- InGa3As4 (R3m): rSCAN calculated smallest direct gap 0.326 eV; vs expt.: In0.25Ga0.75As (alloy, F-43m): band gap 1.18 eV (film, strained on GaAs, optical measurement)